AsSbBrCl$_2$I$_3$, 2D sheet by MS2 (remark: doubtful: it includes the strain energy of another functional's geometry) -> mixing enthalpy ΔH$_{mix}$ with respect to AsSbCl$_3$I$_3$ and AsSbBr$_3$I$_3$ in the same 2D structure 1.274 meV per atom
tetragonal FeNi$_3$ in I4/mmm, Au$_{Ni}$ (site 1 of 2), 1-in-24 replacement by r²SCAN+rVV10 (remark: doubtful: it includes the strain energy of another functional's geometry) -> ΔE$_{sub}$ 0.7 eV